Computed values

At the PET-OMat-S (machine-learned potential) level, zinc-blende ZrC [F-43m, No. 216] shows an energy difference ΔE vs. the rock salt (B1) structure of 617.2 meV per atom.
According to MACE-MPA-0 (machine-learned potential), Pb2TiRuO6 [I4/m, No. 87] has a mean atomic volume of 12.7 Å3/atom.
At the PBE level, TbCoBi3 [Pbcm, No. 57] shows a mean atomic volume of 25.6 Å3/atom.
At the optB88-vdW level, hexagonal graphite (C) (-2.4% biaxial strain in the (0001) plane) shows a strain-induced change in total energy of 41.30 meV per atom and an average of the two in-plane principal stresses (tension taken as positive) of -33.85 GPa.
According to vdW-DF2, 1T-PtTe2 (remark: doubtful: it relaxed to a cell whose proportions differ from the given one's by over 8%) has a Debye temperature derived from elastic moduli of 143.8 K.
At the HSEsol level, Cu2CoSnSe4 [Fmm2, No. 42] (at 1.5 GPa) shows a net magnetic moment μ of 0.00 Bohr magnetons per atom.
According to optB88-vdW, ordered Mg0.25Cd0.75S0.25Se0.75 [R3m, No. 160] (+3.6% shear strain between [1-100] and [11-20]) has a CBM effective mass of 0.10 m0.
At the PBEsol level, ordered Hf0.25Zr0.75N [P-6m2, No. 187] shows a length of lattice vector a of 3.154 Å, a lattice parameter c of 10.85 Å, a crystal density of 9.027 g cm⁻³ and an average nearest-neighbor distance of 2.265 Å.
According to PBE, K2AgF4 [C2/m] has a formation energy of -2.04 eV per atom.
At the PBE level, AgCuO4 [Amm2] shows a mean atomic volume of 10.9 Å3/atom.
At the PBE+U level, CdCo2As2O8 [Fddd, No. 70] shows a net magnetic moment μ of 0.00 Bohr magnetons per atom.
According to MACE-MPA-0 (machine-learned potential), rock-salt PbTe [Fm-3m, No. 225] (+2.4% uniaxial strain along [001]) has a strain-induced change in total energy of 5.179 meV per atom and a uniaxial stress σ (positive in tension) of 1.888 GPa.